CH<sub>3</sub>OH* → CH<sub>2</sub>OH* + H* on ethylbenzene-precovered Ru(10-15) (1.8 molecules/nm²), 1.69 nm² cell, PhEt: ethylbenzene | optB88-vdW//rev-vdW-DF2 (remark: the same calculation in rev-vdW-DF2 missed its lab check on clean surfaces' barriers; the clean surface's cell may differ in width) | energy of the transition state less that on the clean surface, both relative to the gas 0.41 eV
reaction MoH2Cp2* → MoH2(cyclo[CCHCHCHCH])(Cp)* + H* on Mo(110) precovered with 1.7 (Cp) per nm², 1.75 nm² cell | rev-vdW-DF2 (remark: this method missed its lab check on clean surfaces' barriers; the clean surface's value is doubtful) | energy of the transition state less that on the clean surface, both relative to the gas 0.46 eV
reaction Mo((CH3)3CN)2(N(CH3)2)2* → Mo((CH3)3CN)2(N(CH3)2)* + N(CH3)2* on Si-terminated tetragonal MoSi2(112) precovered with 15.7 Si per nm², 1.65 nm² cell | r2SCAN+rVV10//rev-vdW-DF2 (remark: the same calculation in rev-vdW-DF2 missed its lab check on clean surfaces' barriers; the surface itself rearranges; the layer rearranges into a lower form than its reference; the search may have missed a lower arrangement of the layer; the layer is metastable; the clean surface was searched harder than the layer; it binds differently on the clean surface) | energy of the transition state less that on the clean surface, both relative to the gas 0.25 eV
the reaction C2H2* → 2 CH* on Rh(111) precovered with 6.0 CO per nm², 1.01 nm² cell | RPBE//rev-vdW-DF2 (remark: the clean surface's value is doubtful) | energy of the transition state less that on the clean surface, both relative to the gas 0.14 eV
reaction Ni(CH2CHCH2)(Cp)* → Ni(cyclo[CCHCHCHCH])(CH2CHCH2)* + H* on Al/Ni-terminated NiAl(110) precovered with 12.8 Al per nm², 0.94 nm² cell | optB88-vdW//rev-vdW-DF2 (remark: the same calculation in rev-vdW-DF2 missed its lab check on clean surfaces' barriers; it binds differently on the clean surface) | energy of the transition state less that on the clean surface, both relative to the gas 0.07 eV
conversion of Ir(C<sub>2</sub>H<sub>4</sub>)* to C<sub>2</sub>H<sub>4</sub>* and Ir* on the zinc-covered (9.7 atoms/nm²) (111) face of iridium, 1.03 nm² cell | rev-vdW-DF2 (remark: this method missed its lab check on clean surfaces' barriers; the surface itself rearranges; the clean surface was searched harder than the layer; only an estimate, as no saddle converged) | energy of the transition state less that on the clean surface, both relative to the gas -0.30 eV